Calculated properties

hexagonal Zn3Ni2IrZr3 (P-62m), Co(Ni) defect, 1/6 substitution / vdW-DF3-opt1 / DOS within ~0.4 eV of EF 0.736 states/eV per atom
NiAs-type CuSn / r2SCAN-L / DOS within ~0.4 eV of EF 0.336 states/eV per atom
rocksalt NbC (Fm-3m), P(C) defect, 1/27 substitution / PBEsol / DOS within ~0.4 eV of EF 0.377 states/eV per atom
Rh14CuAl (P4/mmm), neutral Rh vacancy (site 1 of 5), 32-atom cell / r2SCAN / DOS within ~0.4 eV of EF 1.234 states/eV per atom
Heusler GaCo2Fe, Cr(Fe) defect, 25% Cr substitution / LDA / DOS within ~0.4 eV of EF 0.747 states/eV per atom / spin polarisation in the vicinity of the Fermi level 12.02 % / net spin magnetization integrated over the cell 17.94 Bohr magnetons / max. atomic spin moment ms 2.691 Bohr magnetons
orthorhombic Ga2Co2Y (Cmme) / MS-B86bl / DOS within ~0.4 eV of EF 0.672 states/eV per atom
triclinic Mo3TiSe3Te5 (P1) / r2SCAN+rVV10 / DOS within ~0.4 eV of EF 0.423 states/eV per atom
Ru6CoAg (P4/mmm), Cd substituting for Ag, 1 in 4 / r2SCAN / DOS within ~0.4 eV of EF 1.250 states/eV per atom